Simulation summary

- low-density amorphous InGaZnO<sub>4</sub> (4.75 g/cm³), Zn atom (bonded to 4 O at 1.95 to 2.04 Å), pristine, quenched model 2: LAK on r2SCAN geometries (remark: such values missed their lab check; a learned potential made the glass) quadrupole coupling C_Q of ⁶⁷Zn -19.2 MHz